First-principles data

Within DFT (r2SCAN), YCuO3 in Pm-3m is found to have an energy of formation of -2.1 eV/atom. ZnV2S6 in C2/m was studied in r2SCAN+D3(BJ) (remark: doubtful: it includes the strain energy of another functional's geometry), where its energy of formation equals -0.8 eV/atom. WAs2 in I4/mcm was studied in SevenNet-l3i5 (machine-learned potential), where its energy of formation equals 0.0 eV/atom. Within hybrid DFT (HSE06), ZnIn4As4S in R3m is found to have an energy of formation of -0.4 eV/atom. SnZnSe2 in P4/mmm was studied in DFT-PBEsol, where its energy of formation equals -0.4 eV/atom. C4H7N3Se2 in P21/c was studied in r2SCAN+rVV10, where its energy of formation equals 0.0 eV/atom. Ni8N in Fm-3m was studied in rMS-RPBEl (remark: doubtful: it includes the strain energy of another functional's geometry), where its energy of formation equals 0.1 eV/atom. V3MoC4 in I4/mmm was studied in DFT (r2SCAN) (remark: doubtful: two programs disagree under PBEsol), where its energy of formation equals -0.4 eV/atom. Within r2SCAN+D3(BJ), HBr3 in P21/m is found to have an energy of formation of -0.3 eV/atom. Within WC, LaYSbAs in R3m (remark: doubtful: it includes the strain energy of another functional's geometry) is found to have an energy of formation of -1.4 eV/atom. Within hybrid DFT (HSE06), InAl3PAs3 in Pmm2 is found to have an energy of formation of -0.6 eV/atom. Within DFT-PBEsol, Ba2ZnN2 in I4/mmm is found to have an energy of formation of -0.5 eV/atom. Within rSCAN, Hg3S2Se in P63mc (remark: doubtful: it includes the strain energy of another functional's geometry) is found to have an energy of formation of -0.2 eV/atom. HfAgCuAl in F-43m was studied in hybrid DFT (HSE06), where its energy of formation equals -0.2 eV/atom. NbPtS4 in P2/m was studied in DFT (LDA) (remark: doubtful: it includes the strain energy of another functional's geometry), where its energy of formation equals -0.7 eV/atom. Within r2SCAN+D3(BJ), TiNbSe in P4/nmm is found to have an energy of formation of -0.9 eV/atom. Within MS2, SnZn4Se5 in I-4m2 (remark: doubtful: it includes the strain energy of another functional's geometry) is found to have an energy of formation of -0.5 eV/atom. AgAuAl2O4 in P-6m2 was studied in hybrid DFT (HSE06) (remark: doubtful: it includes the strain energy of another functional's geometry), where its energy of formation equals -2.0 eV/atom. Within DFT (r2SCAN), FeMoSe4 in P2/c is found to have an energy of formation of -0.3 eV/atom. NbS3-I in P-1 was studied in r2SCAN+D3(BJ), where its energy of formation equals -1.0 eV/atom. La3Pd4Ag4 in Immm was studied in SevenNet-0 (machine-learned potential), where its energy of formation equals -0.5 eV/atom. Fe6InGaB in P-6 (spins ferromagnetic) was studied in r2SCAN+rVV10, where its energy of formation equals 0.0 eV/atom. Within MS1, LaAg3O4 in Pm-3n (remark: doubtful: it includes the strain energy of another functional's geometry) is found to have an energy of formation of -1.2 eV/atom. Sr2Fe2BiPN in Cm was studied in DFT (r2SCAN) (remark: doubtful: it includes the strain energy of another functional's geometry), where its energy of formation equals -0.6 eV/atom. Within PET-OMat-S (machine-learned potential), Sc6Ni3Zn3BC2 in C2/m is found to have an energy of formation of -0.4 eV/atom. Within MS2, Rh3CuAl4 in Pmmm (remark: doubtful: it includes the strain energy of another functional's geometry) is found to have an energy of formation of -0.9 eV/atom. CsCrS2 in Immm was studied in DFT (r2SCAN), where its energy of formation equals -1.1 eV/atom. Within WC, Ga4N3P in R3m is found to have an energy of formation of -0.3 eV/atom. Within PET-OMat-S (machine-learned potential), AgVS2 in R3m is found to have an energy of formation of -0.5 eV/atom. Within DFT-PBEsol, InGa3Al4P8 in R3m is found to have an energy of formation of -0.4 eV/atom. Hg2Cd3S3Te2 in R3m was studied in revTPSS (remark: doubtful: it includes the strain energy of another functional's geometry), where its energy of formation equals -0.3 eV/atom. Within PET-MAD-S 1.6 (machine-learned potential), BePb3S3Se in Pmmm is found to have an energy of formation of -0.5 eV/atom.